When double perovskite WFeCa<sub>2</sub>O<sub>6</sub> is calculated with r2SCAN+U, the zz component of the W electric-field-gradient tensor in its principal axis system is 6.01 ×10²¹ V/m² and the EFG asymmetry (W) is 0.57. When Hf3Zr3CoGa2 (P-62m) is calculated with r²SCAN, the zz component of the Ga electric-field-gradient tensor in its principal axis system is 9.03 ×10²¹ V/m², the EFG asymmetry (Ga) is 0.00, the Ga quadrupolar coupling magnitude is 37.3 MHz and the maximum gallium nuclear quadrupole resonance (NQR) frequency is 18.7 MHz.